{"formula": "Hf2ZrCo3Ni3Ga3", "sg": "Imm2", "xc": "hybrid DFT (HSE06)", "remark": "doubtful: it includes the strain energy of another functional's geometry", "formation energy referenced to the F4̄3m phases of HfCoNiGa and ZrCoNiGa [meV atom⁻¹]": -192.8}